LaIn₂BiTe₄ (P2/m, #10) (+2.4% (001) biaxial strain) was studied in HISS (remark: doubtful: so small a gap may close between the k-points), where its calculated band gap equals 0.08 eV.

Within SOGGA, Sc₂Mg (Cmcm, #63) is found to have a calculated band gap of 0.00 eV.

Within HSE06, Mn₃Ga₂Al (Cmmm, #65) (+3% shear, axes [010] and [001]) is found to have a calculated band gap of 0.00 eV.

Within r2SCAN, AgRhTe2 (R-3m) is found to have a calculated band gap of 0.00 eV.

Within HSE12, NaIF₂ (P6₃/mmc, #194) is found to have a calculated band gap of 2.24 eV.

Y₂Mn₃RuSi₄ (C222, #21) was studied in PBEsol (remark: doubtful: it relaxed to a cell whose proportions differ from the given one's by over 8%), where its calculated band gap equals 0.00 eV.

InAl₅As₃Sb₃ (P3m1, #156) (-0.5% (112̄0) biaxial strain) was studied in sX-LDA, where its calculated band gap equals 0.66 eV.

Within rev-vdW-DF2, Sr₂Ca₄TeSe₂S₃ (C2, #5) is found to have a calculated band gap of 2.15 eV.

Nb2Pt (I4/mcm) (at 9 GPa) was studied in PBEsol, where its calculated band gap equals 0.00 eV. When Nb2Pt (P42/mnm) at ambient pressure is measured, the band gap is 0 eV (a metal, no gap).

ZnCdSeTe (R3m, #160) was studied in HSE12, where its calculated band gap equals 1.09 eV.

MgRuIrAl (F4̄3m, #216) was studied in HSE06, where its calculated band gap equals 0.00 eV.

Al3GaAs2Sb2 (C2) was studied in B3PW91, where its calculated band gap equals 2.06 eV.